When a single Hf adatom at a B step (with a triangular microfacet) of Cu(111) is calculated with transition-state theory on RPBE with r²SCAN+rVV10's prefactor (remark: the same calculation in r2SCAN+rVV10 missed its lab check on barriers; the adatom is metastable, as it's lower once it enters or rearranges the surface; the prefactor is assumed, and may be tenfold off; only a scale, as the barrier is under 3 kT), the exchange rate per path for step descent at 25 °C is 2.7e+11 s⁻¹, the exchange rate per path for step descent at 100 °C is 3.9e+11 s⁻¹, the exchange rate per path for step descent at 250 °C is 5.8e+11 s⁻¹ and the exchange rate per path for step descent at 400 °C is 7.3e+11 s⁻¹.

When an As DB with three Ga back bonds near the HfO2/(110) GaAs interface (1.2 Å into the GaAs from interface 2, the lower (110) face of GaAs against HfO2, total charge 0, reaction: As• + NH3 → As-NH2 + H) is calculated with DFT (r2SCAN) (remark: one path at one site in one model; the released atom ends up bonded, not free; not checked against measurements), the E_FS − E_IS is 1.91 eV.

When the gas-phase dissociative ionization e⁻ + LaCp2H → LaCp2⁺ + H + 2 e⁻ is calculated with B2GP-PLYP-D3(BJ)//ωB97X-D3(BJ) (remark: not checked against measurements), the 0 K thermochemical threshold energy is 7.42 eV.

We ran r²SCAN+rVV10//rev-vdW-DF2 on the reaction TaH(NH3)Cp2* → TaHCp2* + NH3* on N-terminated ε-TaN(10-11) (remark: the same calculation in rev-vdW-DF2 missed its lab check; an adsorbate's ring lies on the surface, and has nearly left its metal; the barrier may be far too high, as the path may not begin at the reactant's lowest pose) and found that its barrier height from the adsorbed reactant to the transition state is 0.85 eV.